Calculated properties

| crystal | space group | system | method | remark | result |
|---|---|---|---|---|---|
| Li2CoSe2 | P-4m2, tetragonal | - | LDA | not the ground state | D(E) averaged from about 0.2 eV below to about 0.2 eV above E_F 0.766 states/eV per atom; near-E_F spin polarization -35.10 %; max. atomic spin moment m_s 1.765 μ_B |
| Sn3SSe2 | Immm, orthorhombic | fixed Ge3SSe2 cell | PBE | - | calculated VBM–CBM gap 0.00 eV |